Simulation summary

HSE06 hybrid DFT run on AuAsTe in C2/c finished: formation energy from the elements = -0.08 eV/atom
r2SCAN+rVV10 run on TaPt2SSe5 in P3m1 finished: formation energy from the elements = -0.59 eV/atom
r2SCAN+D4 run on C7Cl9N in Fdd2 finished: formation energy from the elements = -0.13 eV/atom
DFT (PBEsol) run on RbCuSi2 in P42/mmc (remark: doubtful: it relaxed to a cell whose proportions differ from the given one's by over 8%) finished: formation energy from the elements = 0.67 eV/atom
r2SCAN meta-GGA run on YbH4As2 in I41/amd finished: formation energy from the elements = -0.29 eV/atom
HSE06+D3(BJ) run on CaRuAs in P4/nmm finished: formation energy from the elements = -0.83 eV/atom
r2SCAN+rVV10 run on Mo2RuTe4 in P-1 (remark: doubtful: it includes the strain energy of another functional's geometry) finished: formation energy from the elements = -0.35 eV/atom
DFT (PBEsol) run on MgCo2O4 (magnesium cobaltite) in Fd-3m finished: formation energy from the elements = -1.58 eV/atom
PET-OMat-S (machine-learned potential) run on TaPt in Pmma finished: formation energy from the elements = -0.64 eV/atom
DFT-LDA run on MnP2Se2 in P-3m1 (remark: doubtful: it includes the strain energy of another functional's geometry) finished: formation energy from the elements = 0.14 eV/atom
DFT (PBEsol) run on PdRuF6 in P312 finished: formation energy from the elements = -1.46 eV/atom
mBEEF run on BiSbSe2Te in R-3m (remark: doubtful: it includes the strain energy of another functional's geometry) finished: formation energy from the elements = -0.18 eV/atom